Computed values

| Formula | Space group | Method | Remark | Result |
|---|---|---|---|---|
| Ag3 Cr1 O6 | Cmc2₁ | r2SCAN | - | B0 51 GPa |
| F4 K1 Pd1 | Cmcm | HSE06 | - | calculated energy band gap 1.76 eV |
| Ag4 Au5 | I4/mmm | r2SCAN | - | plasma frequency 8.25 eV; rms band velocity at the Fermi level 13.1 ×10⁵ m/s; electrical resistivity times electron MFP 9.67 ×10⁻¹⁶ Ω m²; minimum plasma frequency 7.96 eV; ωp,max 8.80 eV; resistivity scaling figure of merit ρλ for the best axis 8.30 ×10⁻¹⁶ Ω m² |
| K2 N6 U3 | C2/m | r2SCAN | - | shortest U–N distance 2.13 angstrom; shortest K–N distance 2.99 angstrom |
| Ba2 Mo1 O6 Sc1 | I4/mmm | r2SCAN+U | - | density of states effective mass for electrons 2.6 m₀; NC (300 K) 1e+20 cm⁻³; energy separation to the next conduction band of the same spin 0.03 eV; hole effective mass 5.7 m₀; m*_DOS,h 8.0 m₀; valence-band effective DOS at room temperature 5.7e+20 cm⁻³ |
| Cs3Mo4O4(PO4)3 | P1 | r2SCAN+U | - | μ_0M_s 0.091 T |
| ZrTe2 | R-3m | r2SCAN+rVV10 | - | average Zr Bader charge 1.77 e; average Te Bader charge -0.89 e |
| Bi1 Mg5 Sc6 | Cmmm | r2SCAN | - | logarithmic volume derivative of the magnetic moment 2.03; incompressibility K 53.9 GPa |
| Dy1 La2 Rb3 Se6 | C2/m | r2SCAN+rVV10 | 4f levels left out | calculated minimum direct band gap 2.73 eV |
| C₈H₈DyNO₉ | P1̄ | r2SCAN+rVV10 | 4f levels left out | band-gap shift per unit pressure -44.3 meV/GPa; calculated band gap volume deformation potential 1.37 eV; calculated dE_g^dir/d ln V 1.29 eV; incompressibility K 30.8 GPa |
| CmSI | R3̄m | r2SCAN+rVV10 | - | magnitude of the I quadrupole coupling constant 40.8 MHz; maximum iodine nuclear quadrupole resonance (NQR) frequency 12.2 MHz |
| H3 La1 O12 S3 | P6₃ | r2SCAN shifted to the HSE06 gap | - | absorption threshold for vertical transitions at α = 1 μm⁻¹ 7.73 eV; calculated absorption onset relative to the band gap 0.07 eV; absorption threshold for vertical transitions at α = 10 μm⁻¹ 7.96 eV; direct optical absorption coefficient α at λ = 589 nm 0.00 per μm; ideal solar cell efficiency for a 0.5 μm thick absorber with direct absorption only 0.0 % |